Calculated properties

1. aqueous conversion of [Hf(C5H9NO2)(OH)4(H2O)] (octahedral, singlet, ligand bound by 1 carboxyl O, protonated at amine N) to [Hf(C5H8NO2)(OH)3(H2O)2] (pentagonal bipyramidal, singlet, ligand bound by 1 amine N and 1 carboxyl O), balanced by liquid water; ligand, in any protonation state: L-prolinate: ωB97M-V/SMD//B3LYP-D4 with no outer waters (remark: not checked against measurements) ΔG° at 25 °C 11.4 kJ/mol
2. aqueous conversion of [Ce(C2H6O7P2)(H2O)6]⁺ (capped square antiprismatic, doublet, ligand bound by 1 alcohol OH and 2 phosphoryl O, protonated at coordinated alcohol O and phosphoryl O ×2) to [Ce(C2H6O7P2)(H2O)6]⁺ (square antiprismatic, doublet, ligand bound by 2 phosphoryl O, protonated at alcohol O and phosphoryl O ×2), ligand, in any protonation state: 1-hydroxyethane-1,1-diphosphonate: r2SCAN-D4/SMD//B3LYP-D4 with no outer waters (remark: not checked against measurements; Ce's f orbital was held fixed, which can move it by several kJ/mol) ΔG° at 25 °C -4.3 kJ/mol
3. the aqueous conversion of [La(SO4)(H2O)8]⁺ (capped square antiprismatic, singlet, ligand bound by 1 sulfuryl O) to [La(SO4)(H2O)7]⁺ (capped square antiprismatic, singlet, ligand bound by 2 sulfuryl O), balanced by liquid water; ligand, in any protonation state: sulfate: LC-ωPBE-D3(BJ)/SMD//B3LYP-D4 with no outer waters (remark: not checked against measurements) ΔG° at 25 °C -18.2 kJ/mol
4. aqueous conversion of [Sn(C2H3O2)2(H2O)2] (distorted seesaw, singlet, ligand bound by 2 carboxyl O) to [Sn(C2H3O2)2(H2O)] (seesaw, singlet, ligand bound by 3 carboxyl O), balanced by liquid water; ligand, in any protonation state: acetate: LC-ωPBE-D3(BJ)/SMD//B3LYP-D4 with no outer waters (remark: not checked against measurements) ΔG° at 25 °C -14.2 kJ/mol
5. the aqueous conversion of [Ni(NH3)4(H2O)2]³⁺ (octahedral, doublet) to [Ni(NH3)4(H2O)2]³⁺ (octahedral, quartet): r2SCAN-D4/SMD//B3LYP-D4 with no outer waters (remark: not checked against measurements) ΔG° at 25 °C 123.2 kJ/mol
6. aqueous conversion of [Mn(C3H2O4)(OH)(H2O)4]⁻ (octahedral, sextet, ligand bound by 1 carboxyl O) to [Mn(C3H2O4)(OH)(H2O)3]⁻ (trigonal bipyramidal, sextet, ligand bound by 1 carboxyl O), balanced by liquid water; ligand, in any protonation state: malonate: ωB97M-V/SMD//B3LYP-D4 with 12 explicit outer waters and a learned potential's vibrations (remark: not checked against measurements; unsure by about 10 kJ/mol) ΔG° at 25 °C 15.0 kJ/mol
7. aqueous conversion of [Co(C2H4NO2)3]⁻ (octahedral, quartet, ligand bound by 3 amine N and 3 carboxyl O) to [Co(C2H4NO2)3]⁻ (square pyramidal, doublet, ligand bound by 3 amine N and 2 carboxyl O), ligand, in any protonation state: glycinate: PBE0-D3(BJ)/SMD//B3LYP-D4 with no outer waters (remark: not checked against measurements) ΔG° at 25 °C 72.1 kJ/mol
8. aqueous conversion of [Ga(C6H15NO3)(H2O)5]³⁺ (octahedral, singlet, ligand bound by 1 alcohol O, protonated at alcohol O ×2 and amine N) to [Ga(C6H16NO3)(OH)(H2O)4]³⁺ (octahedral, singlet, ligand bound by 1 alcohol OH, protonated at alcohol O ×2, amine N and coordinated alcohol O), balanced by liquid water; ligand, in any protonation state: triethanolamine: ωB97M-V/SMD//B3LYP-D4 with no outer waters (remark: not checked against measurements) ΔG° at 25 °C 10.2 kJ/mol